beta-gallia, O-Hf pair (O(i)–Hf(Ga)), charge state +1, 6-fold coordinated Ga site and 3-fold coordinated O site, C1 symmetry
functional: DFT (r2SCAN)
bond length O-O (at the defect): 1.529 Å
net spin moment: 0 μB

clean hexagonal La2O3(0001), surface O atom (bonded to O and 4 La; 2.2 Å below the adsorbate-free surface's top heavy atom) beside reacted F2 (split into 2 × F (on La)), at a coverage of 0.83/nm²
functional: r2SCAN+rVV10
remark: other products may be lower
bond length O-O: 1.48 Å
shortest bond length O-La: 2.61 Å
longest bond length O-La: 2.86 Å

m-hafnium dioxide, O-Ti pair (O(i)–Ti(Hf)), defect charge +1, C1 point symmetry
functional: DFT (r2SCAN)
bond length O-O (at the defect): 1.389 Å
net spin moment: 1 μB